DFT results

When substitutional Ni in Si-I (charge +1, spin 1/2, about C3v symmetry, nucleus: Ni with 4 Si at 2.28 to 2.29 Å, part of the defect and with the most spin) is calculated with DFT-HSE06 (remark: transition-metal guests' couplings missed their lab check; sensitive to the k-mesh; much of the isotropic part may be the PAW potential's error; rough, as it's sensitive to the k-mesh; the orbital term is left out, and may be large), the isotropic ⁶¹Ni hyperfine interaction is 9.22 MHz.